DFT results

Formula & Symmetry & Case & Functional & Ionization energy [eV] & lab value \\
\hline
orthorhombic HfPtGe₂ (hafnium platinum germanide) & Pmn2₁ & (1 0 0) face, 3.8 Å thick layer & GGA-PBEsol & 4.22 & - \\
tetragonal Bi₂O₂Te & I4/mmm & (1 0 1) face, 3.8 Å thick layer & PBE+D4 & 4.76 & - \\
trigonal MoSTe & P3̄m1 & sheet, 2 monolayers & DFT-LDA & 6.05 & - \\
trigonal MgHgZnS₃ (magnesium mercury zinc sulfide) & P3m1 & (112̄0) face, 7.9 Å thick layer & HSE06@PBE & 6.73 & - \\
rhombohedral K₂ClI & R3̄m & (112̄0) face, 9.1 Å thick layer & WC & 5.07 & - \\
tetragonal NbN (niobium nitride) & I4₁md & (1 1 0) face, 7.1 Å thick layer & BLYP & 2.17 & - \\
rock-salt SnTe & Fm3̄m & (1 1 0) face, 4.5 Å thick layer & MS2 & 4.49 & - \\
carobbiite (KF) & - & (0 0 1) face, 8.1 Å thick layer & PBE+D3 & 5.91 & KF (Fm-3m): ionisation energy = 10.44 eV (photoelectric threshold) \\
trigonal MgAl₂H₈ (magnesium aluminum hydride) & P3̄m1 & sheet, 3 monolayers & HSEsol & 8.54 & - \\
trigonal Al₆C₃SeS₂ & P31m & (101̄0) face, 10.4 Å thick layer & GGA-PBEsol & 4.84 & - \\
Al3AsSb2 & Imm2 & (010) surface, 19.0 Å film & DFT-LDA & 5.09 & - \\
GaAl3P3As & R3m & (11-20) surface, 5.8 Å film & GGA-PBEsol & 5.46 & - \\
PbCl2-type CaF₂ & - & (0 1 0) face, 5.3 Å thick layer & r²SCAN & 8.71 & CaF2 (Fm-3m): ionisation energy = 11.96 eV (printed as work function, Fermi energy plus half the gap) \\
CdI2-type SnSe₂ & - & sheet, 5 monolayers & HSE06@PBE & 6.24 & - \\
MgTe (magnesium telluride) & - & (110) film, t ≈ 12 Å, outermost Te atoms replaced with S & DFT-LDA & 4.45 & - \\
orthorhombic HfTiO₄ (hafnium titanium oxide) & Pmn2₁ & (1 0 0) face, 3.9 Å thick layer & HSEsol & 8.74 & - \\